First-principles data

orthorhombic In2SSe2 (Imm2) by DFT-LDA → effective mass of electrons 0.10 m0